Calculated properties

- La5Ir2O12 in C2/m, neutral La vacancy (site 3 of 3), 38-atom supercell, elemental reference states: hybrid DFT (HSE06) (remark: doubtful: it includes the strain energy of another functional's geometry) ΔEf 11.9 eV
- chalcopyrite ZnGeSb2 in I-42d, neutral Sb vacancy, 32-atom supercell, elemental reference states: vdW-DF3-opt1 (remark: doubtful: it includes the strain energy of another functional's geometry) ΔEf 1.5 eV
- Y5Hf3N8 in R-3m, neutral Hf interstitial, 32-atom supercell, elemental reference states: DFT (PBEsol) ΔEf 10.9 eV
- VFe14Ir in Cmmm, neutral vanadium antisite on the Fe site (site 2 of 6), 32-atom supercell, elemental reference states: PET-OMat-S (machine-learned potential) ΔEf -0.4 eV
- AgSn4Sb5 in I4/mmm, neutral Ag-on-Sn antisite (site 1 of 2), 50-atom cell, from the pure elements: rSCAN (remark: doubtful: it includes the strain energy of another functional's geometry) ΔEf 0.2 eV
- ordered W0.5Mo0.5S2, neutral Mo vacancy in a sheet, 24-atom supercell, elemental reference states: DFT (r2SCAN) ΔEf 7.2 eV
- TaNbSi3C5 in P3m1, neutral Ta interstitial, 40-atom supercell, elemental reference states: DFT (PBEsol) ΔEf 3.5 eV
- half-Heusler NbCoGe, neutral Ge vacancy, 48-atom supercell, elemental reference states: DFT (r2SCAN) ΔEf 5.6 eV
- Ir3Si7 in Im-3m, neutral Ir vacancy, 40-atom cell, Ir-rich: SevenNet-0 (machine-learned potential) ΔEf 2.6 eV
- VCrPd6 in P4/mmm, neutral Cr antisite on the Pd site (next to 4 Cr and 8 Pd), 32-atom supercell, elemental reference states: DFT (r2SCAN) (remark: doubtful: it includes the strain energy of another functional's geometry) ΔEf 0.6 eV
- Hf3Se4Te2 in P3m1, neutral Te vacancy (site 2 of 2), 36-atom supercell, elemental reference states: HSE06+D3(BJ) (remark: doubtful: it includes the strain energy of another functional's geometry) ΔEf 3.9 eV
- Ga6N3P2As in Pm, neutral N vacancy (site 2 of 3), 24-atom cell, from the pure elements: PET-OMAD-S (machine-learned potential) ΔEf 2.3 eV
- ordered Sn0.5Ge0.25Si0.25 in P-3m1, neutral Si vacancy, 32-atom supercell, elemental reference states: DFT (PBEsol) ΔEf -0.4 eV
- Ga7P3As4 in R3m, neutral As vacancy (site 2 of 4), 42-atom supercell, elemental reference states: hybrid DFT (HSE06) (remark: doubtful: it includes the strain energy of another functional's geometry) ΔEf 3.7 eV
- Sc2Ni3Sn2 in R3m, neutral Ni vacancy (11-fold site), 28-atom supercell, elemental reference states: DFT (r2SCAN) ΔEf 0.6 eV
- SnSi3C2Ge2 in P3m1, neutral Ge antisite on the Si site (site 1 of 6), 48-atom supercell, elemental reference states: hybrid DFT (HSE06) (remark: doubtful: it includes the strain energy of another functional's geometry) ΔEf 0.5 eV